Calculated properties

## crystalline Zr3ScC4 on amorphous HfO2
r2SCAN results
remark: a learned potential made the glass; this method failed its lab check
effective work function: 3.402 eV

## MgRu on amorphous Al2O3
r2SCAN results
remark: a learned potential made the glass; this method failed a lab check: effective work function on HfO₂
effective work function: 3.404 eV

## largely disordered PdY gate on ZrO$_{2}$
r2SCAN results
remark: a learned potential made the glass; this method failed its lab check
effective work function: 3.460 eV

## crystalline Nb$_{3}$Re gate on HfO$_{2}$
r2SCAN results
remark: a learned potential made the glass; this method failed its lab check
effective work function: 3.820 eV

## Ir3Pb on amorphous HfSiO4
r2SCAN results
remark: a learned potential made the glass; this method failed a lab check: effective work function on HfO₂
effective work function: 4.431 eV

## crystalline Ru gate on HfSiO$_{4}$, with 4.5 O/nm² at the interface
r2SCAN results
remark: a learned potential made the glass; this method failed its lab check
effective work function: 5.468 eV

## largely disordered Ir$_{3}$Tl gate on ZrO$_{2}$, with 7 O/nm² at the interface
r2SCAN results
remark: a learned potential made the glass; this method failed its lab check
effective work function: 5.236 eV

## IrSn gate on ZrO$_{2}$
r2SCAN results
remark: a learned potential made the glass; this method failed a lab check: effective work function on HfO₂
effective work function: 4.330 eV

## W3Nb on amorphous ZrO2
r2SCAN results
remark: a learned potential made the glass; this method failed a lab check: effective work function on HfO₂
effective work function: 4.034 eV

## Ni$_{3}$Al gate on SiO$_{2}$
r2SCAN results
remark: a learned potential made the glass
effective work function: 4.375 eV
electrode work function (WF) after interface cleavage: 4.466 eV
W$_{sep}$ (unrelaxed): 0.751 J/m²

## largely disordered NbNi on amorphous ZrO2
r2SCAN results
remark: a learned potential made the glass; this method failed its lab check
effective work function: 4.058 eV

## crystalline Mo3HfN4 on amorphous Al2O3 with 7 O/nm² between them
r2SCAN results
remark: a learned potential made the glass; this method failed its lab check
effective work function: 4.484 eV